Zn₂Cd₂SeTe₃ [C2] by MACE-MPA-0 (machine-learned potential) (remark: without LO-TO splitting) -> ω_max(Γ) 183 cm-1
TbCuP₂ [I-4m2] by DFT-PBEsol -> near-Fermi-level density of states (DOS, window half-width ≈ 0.2 eV) 2.067 states/eV per atom, Fermi velocity averaged over the Fermi surface 0.797 10⁵ m/s, spin polarisation near the Fermi level -87.95 %, highest spin magnetic moment among all atomic sites 5.696 Bohr magnetons
CuAl₂AsSe₂ [I-4m2] by TASK -> hole conductivity effective mass (directional harmonic mean) 0.643 mₑ
Ti₃ZnCo₂ [P4/mmm] by DFT-HSE06 (remark: without LO-TO splitting) -> ω_max(Γ) 293 cm-1
CuInAl₃GaO₈ [R3m], -1% (0001) biaxial strain by DFT-HSE06 -> a-axis lattice constant 5.753 angstrom, c-axis lattice parameter 14.64 angstrom, density ρ 5.425 g/cc, average nearest-neighbor distance ⟨dNN⟩ 1.924 angstrom, distance from oxygen to the closest atom in its first coordination shell 1.883 angstrom, maximum first-shell bond length around oxygen 2.038 angstrom
HfNb3N4 [I4/mmm] by MACE-MPA-0 (machine-learned potential) -> lowest zone-center optical phonon frequency (negative if imaginary) -119.2 cm-1
Ca₂SbI [R-3m] by DFT-PBEsol -> density ρ 4.099 g/cc, average nearest-neighbor distance ⟨dNN⟩ 3.140 angstrom, a-axis lattice constant 4.563 angstrom, c-axis lattice parameter 22.16 angstrom, ⟨dNN⟩ (Sb site, 6-fold coordination) 3.054 angstrom
W₂Mo₄RuAg [Pmmm] by vdW-DF2 -> near-Fermi-level density of states (DOS, window half-width ≈ 0.2 eV) 1.101 states/eV per atom
Au3Al2GaSe6 [C2/m] by HSEsol -> calculated band gap 1.37 eV
HgMn3S2Te2 [R3m], on the lattice of HgZn3S2Te2 by PET-OMat-S (machine-learned potential) (remark: without LO-TO splitting) -> ω_max(Γ) 314 cm-1
RaPH [R3m] by DFT-r2SCAN -> a-axis lattice constant 5.087 angstrom, c-axis lattice parameter 10.94 angstrom, density ρ 5.244 g/cc, average nearest-neighbor distance ⟨dNN⟩ 1.946 angstrom, mean P NN distance 1.441 angstrom
ScIn3GaN5 [R3m] by r²SCAN+rVV10 -> calculated minimum direct energy gap 0.764 eV
Ba₂CuO₄ [I4/mmm] by DFT-PBEsol (remark: doubtful) -> phonon contribution to the c-axis resistivity at 300 K 152.8 μΩ cm
Mn₂GaSi [P4/mmm], in the unit cell of Mn₂AlSi by optPBE-vdW -> near-Fermi-level density of states (DOS, window half-width ≈ 0.2 eV) 0.945 states/eV per atom, Fermi velocity averaged over the Fermi surface 2.821 10⁵ m/s, spin polarisation near the Fermi level -74.81 %, highest spin magnetic moment among all atomic sites 1.288 Bohr magnetons
MgLa₄Al [P4/mmm] by r²SCAN+D4 (remark: doubtful) -> near-Fermi-level density of states (DOS, window half-width ≈ 0.2 eV) 1.209 states/eV per atom
CsPbTlCl6 [P312] by DFT-PBEsol -> conduction-band effective mass 1.70 mₑ
Pt7Ni [Fm-3m] by DFT-PBEsol -> V/N 14.6 Å³/atom
CsAgCdO₂ [C2/m] by HISS+SOC -> calculated band gap 1.80 eV
Sc₃SiN [P4/mbm] by MACE-MPA-0 (machine-learned potential) -> elastic stiffness coefficient c44 71.63 GPa, ν (Hill average) 0.252, longitudinal acoustic velocity (polycrystalline average) 7.573 km/s, speed of sound (shear waves, polycrystal) 4.364 km/s, θD from the mean sound velocity 570.9 K
Zn₂PSe₄ [I-42m] by DFT (LDA) (remark: doubtful: it includes the strain energy of another functional's geometry) -> ΔEf -0.19 eV atom⁻¹
SnSi₃ [P-4m2] by DFT-r2SCAN -> V/N 23.4 Å³/atom
NbTa₂Mo [Fm-3m] by rSCAN -> V/N 17.2 Å³/atom
Sr₂Pt₃Ge [R-3m] by DFT-PBEsol -> lowest zone-center optical phonon frequency (negative if imaginary) 79.37 cm-1
Te₂Se [Pnnm] by r²SCAN+D3(BJ) -> relative energy E_rel (reference: R3m structure) 57.33 meV per atom
MgCdO2 [R3m] by SOGGA (remark: doubtful) -> hole conductivity effective mass (directional harmonic mean) 0.543 mₑ
In₂Ga₃P₄Sb [Cm] by DFT-HSE06 -> mean separation ⟨d⟩ between indium and its 4 closest neighbors 2.551 angstrom, mean separation ⟨d⟩ between gallium and its 4 closest neighbors 2.469 angstrom
InGa2Al2P5 [Imm2] by DFT-r2SCAN -> ΔEf -0.57 eV atom⁻¹
In₄AlSb₃P₂ [Cm], +1% (001) biaxial strain by DFT-r2SCAN -> V/N 30.2 Å³/atom
TiCu [Pmmm], in the unit cell of TiIr by TPSS -> calculated band gap 0.00 eV
Zr2TiCu [P4/mmm] by AM05 (remark: doubtful: it includes the strain energy of another functional's geometry) -> ΔEf -0.07 eV atom⁻¹
CdHgZn₂Te₄ [P3m1] by B3LYP -> calculated band gap 1.35 eV
Ta₂TiMo₃ [P4/mmm] by DFT-PBEsol -> ΔEf -0.13 eV atom⁻¹